Si(100)-(2×1):H,OH (one of each per dimer, OH at the same end of every dimer in a row), cell's unreacted O-H bonds (1, held in place) around the step O-H* + HfCl4 → O-HfCl3* + HCl, 1.2 nm² supercell; PBEsol Born charges (remark: not checked against measurements; the product may have lower forms; rough, from few k-points); summed infrared intensity of their stretches (after the step, field normal to the surface): 8 km/mol